First-principles data

formula, symmetry, theory, result
CaHfN2, No. 129, HSE, computed band gap 2.89 eV
CeCu2Al5, Immm, r²SCAN, formation energy from the elements -0.40 eV per atom
Ca2MnO2(OH)3, No. 2, r2SCAN+U+rVV10, largest local moment 3.31 Bohr magnetons; spontaneous magnetization 0.00 T; energetic preference for ferromagnetism over the lowest-lying alternative ordering -42 meV per magnetic atom
NiAuAl3, No. 156, r²SCAN, formation energy from the elements -0.50 eV per atom
AlH3AsO3(OH)3, No. 146, r2SCAN+rVV10, cell volume per atom 7.7 Å³ per atom
SrZnSi2N4, P21, r²SCAN, ρ 4.69 g/cm^3; energy relative to competing phases 80 meV/atom; cohesive energy 5.07 eV per atom
ZrVCrGa, No. 216, r2SCAN+rVV10, formation energy from the elements -0.31 eV per atom
Mg(O2)2, P42212, r²SCAN, formation energy from the elements -0.84 eV per atom